Formula & Space group & System & Functional & Cell volume per atom [Å3/atom] \\
\hline
CeLaZn4 & Imm2, no. 44 & (001) plane strained biaxially by +1.5% & MACE-MPA-0 (machine-learned potential) & 22.2 \\
IrMoO5 & Amm2, no. 38 & (001) plane strained biaxially by +1.2% & MACE-MPA-0 (machine-learned potential) & 13.9 \\
ZrVMn & Imma & - & DFT-PBE & 15.4 \\
Sn2PbSi5 & Cmm2, no. 35 & (001) plane strained biaxially by -2% & PET-OMat-S (machine-learned potential) & 25.7 \\
In2Al4N3As3 & Cm & - & WC & 17.7 \\
W2MoS9 & Cmmm, no. 65 & pressure: 2 GPa & GFN1-xTB (tight binding) & 26.8 \\
Hg3SSeTe & P3m1, no. 156 & - & SevenNet-0 (machine-learned potential) & 31.5 \\
V2MoO6 & P42/mnm, no. 136 & - & DFT-PBEsol & 9.9 \\